Calculated properties

Calculations on Si [Ia3̄] (biaxially strained by -2% in the (001) plane) with PET-OMAD-S (machine-learned potential) yield a strain energy Es of 7.312 meV atom⁻¹ and an average in-plane stress (tensile positive) of -3.307 GPa.